DFT results

We ran r2SCAN meta-GGA on Cᵢ in Ba₄Nb₂O₉ in P6₃/m and found that its E_bind (single C interstitial) is -3.91 eV, its excess volume of the cell with one added C atom over the pristine cell is 9.3 Å³ and its change in total magnetic moment of the cell on adding one C atom is 2 μ_B.

When Cᵢ in GdInO₃ in P6₃cm is calculated with r2SCAN meta-GGA (remark: with one O atom pushed out of its site), the E_bind (single C interstitial) is -5.07 eV and the excess volume of the cell with one added C atom over the pristine cell is 8.0 Å³.